* trigonal Al1 K1 O4 Si1 in P31c: HSE06 (remark: without LO-TO splitting) highest phonon wavenumber at q = 0 (without LO–TO splitting) 1119 1/cm
* orthorhombic Fe1 O8 Si2 Sr3 in Pmc2$_1$: r²SCAN+U (remark: without LO-TO splitting) highest phonon wavenumber at q = 0 (without LO–TO splitting) 938 1/cm